Computed values

## YNi4Al (space group Cmmm), neutral Y vacancy, 36-atom cell
r2SCAN meta-GGA results
density of states within about 0.4 eV of the Fermi level: 0.731 states/eV per atom

## ScInGaN3 (space group C2), neutral oxygen at an interstitial site, 36-atom simulation cell
OFR2 results
computed widest gap near the Fermi level: 1.972 eV
computed gap between filled and empty levels: 1.972 eV

## TlMnSbI6 (space group P312), (11-20) surface, 7.5 Å film
HISS results
ionization potential: 7.06 eV

## CsLiCu2Br4 (space group I222), neutral Cu vacancy, 32-atom cell
DFT (PBEsol) results
remark: doubtful
net spin moment of the cell: 0.932 μB

## BaSnTi2O6 (space group P4mm), nitrogen-on-oxygen substitution (site 4 of 4), substitution level 1/24
vdW-DF3-opt2 results
computed widest gap near the Fermi level: 0.972 eV
computed gap between filled and empty levels: 0.000 eV

## alpha-Sn (space group Fd-3m), (311) surface, 9.9 Å film, hydrogen-capped
r2SCAN meta-GGA results
surface energy relative to the bulk and H2 molecules: 0.600 J/m²

## MgZn5SSe5 (space group Pm)
sX-LDA results
computed widest gap near the Fermi level: 2.353 eV
computed gap between filled and empty levels: 2.353 eV

## Pd2S3 (space group Pmmn), neutral hydrogen at an interstitial site, 30-atom host supercell, Pd-rich regime
vdW-DF2 results
remark: doubtful: it includes the strain energy of another functional's geometry
formation energy: 1.03 eV

## TaNiSi (space group R-3m), (10-11) surface, 6.6 Å thick film
r2SCAN meta-GGA results
mean distance to the nearest neighbour: 2.368 Å
distance between the film's outermost nuclei: 5.492 Å
shortest distance between two atoms: 2.309 Å

## MgLaZn (space group P31m), gallium-on-zinc substitution (next to 6 La and 3 Mg), substitution level 1/9
r2SCAN meta-GGA results
lattice constant a: 7.480 Å
lattice constant c: 4.698 Å
mean distance from the doped site to its 9 nearest neighbours: 3.131 Å
change in volume per atom: 0.189 %

## tetragonal YC2
DFT (PBEsol) results
density of states within about 0.4 eV of the Fermi level: 0.249 states/eV per atom

## CuPt-ordered GaP0.5As0.5, (11-20) surface, 7.8 Å thick film
HSEsol results
electron affinity: 3.86 eV

## GaAlSe3 (space group Cmc21)
HISS+SOC results
mean electron effective mass: 0.38 electron masses

## RuNiGaAl (space group Pmmm), Sn substituting for Al, 1 in 8
rev-vdW-DF2 results
density of states within about 0.4 eV of the Fermi level: 0.379 states/eV per atom

## L12 TiIr3, vanadium-on-titanium substitution, substitution level 1/8
r2SCAN meta-GGA results
substitution energy: 0.89 eV

## CaMgF4, (001) film, about 8 Å thick (on the ordered crystal's own axes), with Br for the outermost F
r2SCAN meta-GGA results
ionization potential: 7.37 eV